Computed values

ωB97X-D3(BJ) gives the transition state for the gas-phase protolysis reaction GaF₃ + CH₃SH → Ga(CH₃S)F₂ + HF (singlet PES) a forming H–F bond length of 1.18 Å and a MBO of the forming H–F bond of 0.42. ωB97X-D3(BJ) gives the transition state for protolytic cleavage in the gas-phase reaction of RuOF₄ and (CH₃)₂NNH₂ to form RuO(CH₃N(CH₃)NH)F₃ plus HF (singlet PES) a forming H–F bond length of 1.18 Å and a MBO of the forming H–F bond of 0.46. ωB97X-D3(BJ) gives the post-reaction complex of the gas-phase protolysis HfF₄ + HBr → HfBrF₃ + HF (multiplicity: singlet) a H–F distance (bond formed in the reaction) of 0.95 Å and a Mayer bond index of the H-F bond that the reaction creates of 0.88. ωB97X-D3(BJ) predicts that the gas-phase proton-transfer reaction Ga(NH₂)F₂ + NH₃ → Ga(NH₂)₂F + HF has a length of the newly formed H–F bond in the second product of 0.93 Å and a Mayer bond order of the second product's new hydrogen–fluorine bond of 0.97.